compound; symmetry; system; functional; result
CuInO₃; R3m; -1.6% axial strain in the [0001] direction; DFT (PBEsol); "density of states within about 0.2 eV of the Fermi level 0.352 states/eV per atom; energy relative to the unstrained cell 1.395 meV/atom; uniaxial stress, positive in tension -2.632 GPa"
Si₂TiZr; Pmn2₁; -; PW91; density of states within about 0.2 eV of the Fermi level 0.301 states/eV per atom
PdPtSi₂; Pmn2₁; under biaxial strain of +2% in the (010) plane, other dimensions fixed; DFT-LDA; "density of states within about 0.2 eV of the Fermi level 0.267 states/eV per atom; energy relative to the unstrained cell 14.72 meV/atom; mean in-plane stress, positive in tension 7.746 GPa"
L12 InLa₃; -; under biaxial strain of +2% in the (110) plane, other dimensions fixed; DFT (PBE); "density of states within about 0.2 eV of the Fermi level 1.521 states/eV per atom; energy relative to the unstrained cell 7.186 meV/atom; mean in-plane stress, positive in tension 1.616 GPa"